Simulation summary

crystal & space group & system & functional & formation energy [eV] \\
\hline
Hf$_{2}$ZrTiO$_{8}$ & I$\bar{4}$2m & neutral oxygen vacancy (4-fold site), relative to the pure elements, supercell of 24 atoms & MACE-MPA-0 (machine-learned potential) & 5.21 \\